Calculations on Sn$_2$PtS$_6$ (C2/m) with GAM yield an average ε$_∞$ of 7.745 and a polarization-averaged long-wavelength refractive index of 2.783.
Calculations on a (11-20)-oriented ordered In$_{0.25}$Al$_{0.75}$N surface (R3m) (thickness t = 6.4 Å) with HSE06 yield an ionization energy of 5.98 eV.
Calculations on a neutral Y monovacancy (VY) in YFe$_2$GeP (I4mm) (25-atom cell, μ$_i$ = μ$_i$(pure element)) with PBEsol yield a formation enthalpy of 4.56 eV.
Calculations on a neutral Ru monovacancy (VRu) (site 4 of 4) in Ti$_3$Ru$_8$Al$_5$ (I4mm) (32-atom cell, μ$_i$ = μ$_i$(pure element)) with PET-OMat-S (machine-learned potential) yield a formation enthalpy of 1.92 eV.
With r²SCAN+rVV10, we obtain for a neutral Cr-on-Sc antisite defect (Cr$_\text{Sc}$) in ScVCr$_2$O$_6$ (R3) (40-atom supercell) a total magnetization of the cell of 13 μ_B and a highest spin magnetic moment among all atomic sites of 2.564 μ_B.
Calculations on a (001)-oriented YbAuIn$_2$ surface (Cmcm) (thickness t = 7.5 Å) with PBEsol yield an E$_{vac}$ − E$_F$ of 3.95 eV.
Calculations on a neutral Ge vacancy (site 5 of 10) in Ge10Si5C (P1) (32-atom cell, from the pure elements) with PET-OMat-S (machine-learned potential) yield a formation enthalpy of 2.30 eV.
With HSE06, we obtain for YPt$_2$Pd$_3$ (R-3m) a calculated VBM–CBM gap of 0.00 eV.